DFT results

crystal, space group, system, functional, remark, result
Li2CP2, "I4/mmm, tetragonal", -, MACE-MPA-0 (machine-learned potential), doubtful: it relaxed to a cell whose proportions differ from the given one's by over 8%, VRH shear modulus G 2.75 GPa; modulus of elasticity (Hill average) 7.89 GPa; C11 24.34 GPa; C12 19.80 GPa; C13 18.55 GPa; C33 24.94 GPa
GeIF3, Cmc21, at 3 GPa, DFT-LDA, -, calculated Eg^dir 1.988 eV
TaWV2S8, "P3m1, trigonal", -, HSE06+D3(BJ), -, net spin moment 0.23 μ_B/atom
MgScRhPt, "P4/nmm, tetragonal", -, MACE-MPA-0 (machine-learned potential), -, energy relative to the F-43m ordering 1.458 meV per atom
KAlBiH, "P3m1, trigonal", -, PET-OMat-S (machine-learned potential), -, C44 11.21 GPa; polycrystalline Poisson's ratio ν (Hill average) 0.245; isotropic aggregate VP 2.928 km/s; S-wave velocity of the polycrystalline material 1.702 km/s; θD from elastic constants 186.2 K
V3W2Al, "P4/mmm, tetragonal", -, HISS+SOC, -, DOS within ~0.2 eV of EF 0.524 states/eV per atom
TiAu4, "I4/m, tetragonal", uniaxially strained by +1.5% along [100], EAM (force field), -, atomic volume 17.4 Å³ per atom
SnGe12Si, "R3m, rhombohedral", -, PET-OMAD-S (machine-learned potential), -, "C44 31.01 GPa; polycrystalline Poisson's ratio ν (Hill average) 0.256; hardness (Vickers, empirical estimate) 5.414 GPa; isotropic aggregate VP 4.593 km/s; S-wave velocity of the polycrystalline material 2.632 km/s; θD from elastic constants 304.6 K"